Simulation summary

wurtzite GaAs (P6_3mc, No. 186) by r2SCAN -> band centre from the valence band top (filled shells, As 4p) -3.15 eV
PbCdInBr5 (C2/c) by r²SCAN+rVV10 -> band centre from the valence band top (filled shells, In 5s) -1.99 eV, electrons per atom (filled shells, In 5p) 0.8, electrons per atom (filled shells, Br 4p) 5.5, band centre from the valence band top (filled shells, Br 4p) -1.94 eV
RbLuMnSe3 (Cmcm) by r²SCAN+rVV10 -> band centre from the valence band top (filled shells, Mn 3d) -2.47 eV, electrons per atom (filled shells, Se 4p) 4.9, band centre from the valence band top (filled shells, Se 4p) -2.10 eV
K2SnSeS (P2_1/m, No. 11) by r²SCAN+rVV10 -> band centre from the valence band top (filled shells, Se 4p) -1.91 eV, electrons per atom (filled shells, S 3p) 5.1, band centre from the valence band top (filled shells, S 3p) -1.53 eV
SnH2I2 (C2/m, No. 12) by r²SCAN+rVV10 -> band centre from the valence band top (filled shells, I 5p) -2.03 eV
RbSnSeS2 (P-1, No. 2) by r²SCAN+rVV10 -> band centre from the valence band top (filled shells, Se 4p) -1.62 eV, electrons per atom (filled shells, S 3p) 4.6, band centre from the valence band top (filled shells, S 3p) -2.48 eV
Ag2Te2Se5 (Ima2) by r²SCAN+rVV10 -> band centre from the valence band top (filled shells, Se 4p) -2.57 eV
AgPuSnCl6 (P-31c, No. 163) by r²SCAN+U -> band centre from the valence band top (filled shells, Sn 5s) -4.97 eV, electrons per atom (filled shells, Sn 5p) 1.2, electrons per atom (filled shells, Cl 3p) 5.4, band centre from the valence band top (filled shells, Cl 3p) -2.98 eV
Cs2Ag2NpTe4 (C2/m, No. 12) by r²SCAN+rVV10 -> band centre from the valence band top (filled shells, Np 5f) -1.20 eV, electrons per atom (filled shells, Te 5s) 1.7, band centre from the valence band top (filled shells, Te 5s) -10.71 eV, electrons per atom (filled shells, Te 5p) 4.7, band centre from the valence band top (filled shells, Te 5p) -2.03 eV
Tl3AtCl2 (C2/c, No. 15) by r²SCAN+rVV10 -> band centre from the valence band top (filled shells, Cl 3p) -2.77 eV
CuZn2AlSe4 (I-42m, No. 121) by r2SCAN -> band centre from the valence band top (filled shells, Se 4p) -3.39 eV
KMnPSe5 (C2/m) by r²SCAN+rVV10 -> band centre from the valence band top (filled shells, Se 4p) -2.61 eV
TlCoRhSe3 (P2_1/m, No. 11) by r2SCAN -> band centre from the valence band top (filled shells, Rh 4d) -2.81 eV, electrons per atom (filled shells, Se 4p) 4.5, band centre from the valence band top (filled shells, Se 4p) -3.56 eV
Cs2PbCl6 (Fm-3m, No. 225) by r²SCAN+rVV10 -> band centre from the valence band top (filled shells, Cl 3p) -0.98 eV
KSbSeS (C2, No. 5) by r²SCAN+rVV10 -> band centre from the valence band top (filled shells, Se 4p) -1.97 eV, electrons per atom (filled shells, S 3p) 4.8, band centre from the valence band top (filled shells, S 3p) -2.17 eV
Ba2GeS4 (Ama2, No. 40) by r²SCAN+rVV10 -> band centre from the valence band top (filled shells, S 3p) -1.36 eV